{"compound": "NiCu", "space_group": "#166", "method": "DFT-HSE06", "magnetic moment per atom [Bohr magnetons per atom]": 0.40}
{"compound": "ScIrCoIn", "space_group": "#216", "system": "Hf atom occupying a Sc lattice site, substitution level 1/8", "method": "DFT-PBEsol", "unit-cell parameter a [angstrom]": 6.281, "average of the 8 shortest interatomic distances from the doping site [angstrom]": 2.704, "ΔV/V (per-atom volumes) [%]": 0.317}
{"compound": "CaLaAgSi3", "space_group": "Fmmm", "system": "As substituting for Si (site 1 of 2), 1 in 12", "method": "DFT-HSE06", "D(E) averaged from about 0.4 eV below to about 0.4 eV above EF [states/eV per atom]": 0.313}
{"compound": "Sc2Mo2B3", "space_group": "#2", "method": "DFT-r2SCAN", "average volume per atom [Å^3/atom]": 14.2}
{"compound": "MgCdSe2", "space_group": "R-3m", "system": "(11-20) surface, 7.9 Å film", "method": "LAK", "electron affinity χ [eV]": 4.25}
{"compound": "Ag4Si2SeSTe4", "space_group": "#8", "method": "PET-MAD-S 1.6 (machine-learned potential)", "aggregate shear-wave velocity VS [km s⁻¹]": 1.440, "elastic Debye temperature θD [K]": 160.2}
{"compound": "Hf6VCN6", "space_group": "I4/mmm", "method": "r²SCAN+SOC", "D(E) averaged from about 0.4 eV below to about 0.4 eV above EF [states/eV per atom]": 0.365}
{"compound": "NbW4S8Se2", "space_group": "#8", "system": "2D sheet, N = 2 layers", "method": "DFT-r2SCAN", "D(E) averaged from about 0.2 eV below to about 0.2 eV above EF [states/eV per atom]": 0.242}
{"compound": "Sc3NiAu2", "space_group": "#123", "system": "Pt atom occupying a Ni lattice site, substitution level 1/4", "method": "DFT-PBEsol", "energy of substitution [eV]": -1.52}
{"compound": "Ta4Ru", "space_group": "#87", "system": "(100) surface plane, thickness t = 7.2 Å", "method": "mBEEF", "D(E) averaged from about 0.2 eV below to about 0.2 eV above EF [states/eV per atom]": 0.807}
{"compound": "BaCa2Br6", "space_group": "#162", "system": "(11-20) surface plane, thickness t = 14.7 Å", "method": "DFT-HSE06", "surface energy σ [J m⁻²]": 0.22}
{"compound": "triiron silicide", "space_group": "#225", "method": "PBEsol+DMFT", "max. long-lived d moment (PM state) [μ_B]": 2.358, "maximum instantaneous local moment of a d shell [μ_B]": 2.619}